First-principles data

orthorhombic ordered Hf0.5Ti0.5O2 [Pmn21] (-2.4% (010) biaxial strain) was studied in GGA-PBEsol, where its longest distance from Ti to its first shell of neighbours equals 1.985 Å and its strain normal to the (010) plane equals 1.856 %. Within GGA-PBEsol, HfTiCSi [Pmn21] (-2.4% biaxial strain in the (001) plane) is found to have a longest distance from Ti to its first shell of neighbours of 2.598 Å and a strain normal to the (001) plane of 0.465 %. Within r²SCAN, orthorhombic Al6Ru3Ti [Amm2] (+2% (010) biaxial strain) is found to have a longest distance from Ti to its first shell of neighbours of 3.194 Å and a strain normal to the (010) plane of -1.287 %. Within GGA-PBEsol, orthorhombic MnTiCaSrO6 [Pmmm] (-1.5% (001) biaxial strain) is found to have a longest distance from Ti to its first shell of neighbours of 1.925 Å and a strain normal to the (001) plane of 1.011 %.